Computed values

crystal & symmetry & system & functional & remark & result \\
\hline
Y2TeSe & P63/mmc & S substituting for Se, 1 in 8 & HSE06 & - & mean density of states in a window of roughly ±0.4 eV centred on E$_F$ 0.284 states/eV per atom \\
B1 AlN & - & palladium replacing aluminum, site fraction 1/27 & AK13 & - & net spin magnetization integrated over the cell 0.996 μB; highest spin moment of any atom 0.529 μB \\
Zr$_2$CuZn$_6$ (10$\bar{1}$0) surface & P$\bar{3}$m1 & 9.3 Å thick layer & PET-OMAD-S (machine-learned potential) & - & E$_{surf}$ 1.6 J m-2 \\
YScHf2P4 & P2/m & - & SCAN+rVV10 & - & mean density of states in a window of roughly ±0.4 eV centred on E$_F$ 0.323 states/eV per atom \\
InBi (11$\bar{2}$0) surface & P6$_3$mc & 4.7 Å thick layer & WC & - & VBM depth below vacuum 4.5 eV \\
Ti$_4$Nb$_4$Zn (100) surface & I4/mmm & 4.7 Å thick layer & LDA & doubtful: it includes the strain energy of another functional's geometry & E$_{surf}$ 2.5 J m-2 \\
HfV2MoO6 & R3 & Ti substituting for V (site 1 of 2), 1 in 8 & r²SCAN & doubtful & net spin magnetization integrated over the cell 7 μB; highest spin moment of any atom 2.291 μB \\
MgSc$_3$Ir$_2$ & - & thin (110)-oriented layer, ≈9-Å-thick layer with the outermost Ir substituted by Ni, indices in the ordered crystal's lattice basis & HSE06 & - & calculated band gap 0.0 eV \\